Calculations on Cs2CuIrI6 (Fm-3m) with DFT (r2SCAN) yield an E_form of -0.87 eV/atom. With optB86b-vdW, we obtain for Mg4La4BiSb3O2 (Amm2) (remark: doubtful: it includes the strain energy of another functional's geometry) an E_form of -1.42 eV/atom. Calculations on Ti2Nb4Ni9 (P-1) with GAM (remark: doubtful: it includes the strain energy of another functional's geometry) yield an E_form of -0.09 eV/atom. Calculations on Sn3Ti2SSe9 (P3m1) with r²SCAN+rVV10 yield an E_form of -0.77 eV/atom.